Computed values

## BaLaCuS2Se (Cmcm), +1.5% biaxial strain in the (100) plane
r²SCAN results
strain energy E_s: 2.942 meV per atom
average of the two in-plane principal stresses (tension taken as positive): 1.228 GPa

## 2H-barium nickel trioxide, -1% biaxial strain in the (0001) plane
MACE-MPA-0 (machine-learned potential) results
strain energy E_s: 1.919 meV per atom
average of the two in-plane principal stresses (tension taken as positive): -2.303 GPa

## GaNiHf (#189), +1% uniaxial strain along [0001]
r²SCAN results
remark: doubtful: the k-mesh, or the interpolation on it, may be too coarse
strain energy E_s: 0.734 meV per atom
uniaxial stress (tension positive): 1.359 GPa

## Sr3SiO (Pnma), +6.75% shear strain between [010] and [001]
PET-OMAD-S (machine-learned potential) results
strain energy E_s: 12.34 meV per atom
shear component of the stress tensor: 2.331 GPa

## ordered Mg0.5Zn0.5S (#115), +1.5% biaxial strain in the (001) plane
vdW-DF3-opt2 results
strain energy E_s: 1.968 meV per atom
average of the two in-plane principal stresses (tension taken as positive): 0.996 GPa

## Ti2AgLi3Cs4Te8 (#5), -1% biaxial strain in the (001) plane
PET-OMat-S (machine-learned potential) results
strain energy E_s: 0.651 meV per atom
average of the two in-plane principal stresses (tension taken as positive): -0.268 GPa

## NaCl-type gallium monotelluride, +1% uniaxial strain along [110]
PET-OMat-S (machine-learned potential) results
strain energy E_s: 0.216 meV per atom
uniaxial stress (tension positive): 0.287 GPa

## Y3La5Sb8 (#166), +2.25% biaxial strain in the (0001) plane, other dimensions held
HSE results
strain energy E_s: 13.14 meV per atom
average of the two in-plane principal stresses (tension taken as positive): 2.788 GPa